Computed values

Al3O3N (R-3m), (10-10) surface plane; DFT-r2SCAN; γ_surf: 2.14 J m-2
ScHf6N8 (Fm-3m), (100) surface; DFT-r2SCAN; γ_surf: 1.61 J m-2
MgZn4S5 (P3m1), (11-21) surface; DFT-r2SCAN; γ_surf: 0.58 J m-2
arsenopyrite iron arsenic sulfide, (11-1) surface plane, no spin; r²SCAN+rVV10; γ_surf: 1.80 J m-2
SrLaMgTaO6 (Pc), (001) surface plane; DFT-r2SCAN (remark: may be polar); γ_surf: 1.51 J m-2
BaSrZnP2 (Cmc21), (010) surface plane; r²SCAN+rVV10; γ_surf: 0.87 J m-2
FeNi7 (Fm-3m), (100) surface plane; DFT-r2SCAN; γ_surf: 2.57 J m-2
AlGeTe3 (P-31m), (0001) surface; r²SCAN+D4; γ_surf: 0.11 J m-2
orthorhombic gadolinium chromite, (301) surface plane; DFT-r2SCAN (remark: may be polar); γ_surf: 1.80 J m-2
Zr2TiN2 (C2/m), (20-1) surface; DFT-r2SCAN; γ_surf: 1.70 J m-2
Ca3WO6 (R-3), (21-34) surface; r²SCAN+rVV10; γ_surf: 1.20 J m-2
cubic Laves phase HfW2, (100) surface plane; DFT-r2SCAN; γ_surf: 3.48 J m-2
BaTeS3 (Pnma), (011) surface plane; r²SCAN+rVV10; γ_surf: 0.35 J m-2
ErZn2 (Imma), (010) surface; DFT-r2SCAN; γ_surf: 1.40 J m-2
Mg3HgTe4 (P-43m), (100) surface plane; DFT-r2SCAN; γ_surf: 0.35 J m-2
T2-MgAl2C2 (P-3m1), (10-12) surface; r²SCAN+rVV10; γ_surf: 1.94 J m-2
Ti6MoCo5 (Immm), (123) surface plane; DFT-r2SCAN; γ_surf: 2.39 J m-2
Ge2Te3 (P-31m), (0001) surface plane; DFT-r2SCAN; γ_surf: 0.06 J m-2
SrSn(PO4)2 (C2/c), (311) surface plane; DFT-r2SCAN; γ_surf: 0.81 J m-2
Mg3MoN4 (Pmn21), (120) surface plane; DFT-r2SCAN; γ_surf: 1.33 J m-2
Sr2SnBi2 (Immm), (110) surface plane; r²SCAN+rVV10; γ_surf: 0.58 J m-2
scandium digermanide (Cmcm), (010) surface plane; DFT (LDA); γ_surf: 1.44 J m-2
HfFe6Ge6 (P6/mmm), (11-20) surface plane; DFT-r2SCAN; γ_surf: 1.55 J m-2
AuGaSe2 (Cc), (111) surface plane; r²SCAN+rVV10; γ_surf: 0.55 J m-2